Simulation summary

When the point defect S<sub>O</sub> in monoclinic hafnium(IV) oxide (charge -1, spin 1/2, on the O site with 3 Hf at a mean 2.08 Å, about C1 symmetry) is calculated with r2SCAN on HSE06 geometries, the total hafnium spin population is 0.67 electrons, the total oxygen spin population is 0.32 electrons and the total sulfur spin population is 0.01 electrons.